pristine Si(100) in the p(2×2) asymmetric-dimer structure, one impact of a neutral 35 eV Ar atom, arriving at 90° to the surface plane, directed at a point 0.1 Å from the highest silicon atom, line of approach 0.10 Å from top Si and 1.82 Å from Si 1.4 Å down from the top, target at 0 K, depths beneath the host's outermost atom, negative toward the vacuum by r2SCAN molecular dynamics (remark: one trajectory, not a mean) => projectile depth after 81.6 fs -0.11 Å, projectile depth after 162.9 fs 0.30 Å, projectile depth after 240 fs -0.08 Å, projectile depth after 296.8 fs -1.08 Å, projectile depth after 350.8 fs -2.25 Å